Computed values

When KLaTl2I6 [R3] is calculated with SevenNet-0 (machine-learned potential), the E_form is -1.34 eV per atom.

When Ga2GeTe4 [C2/m] is calculated with HSE06 hybrid DFT, the theoretical energy gap is 0.00 eV.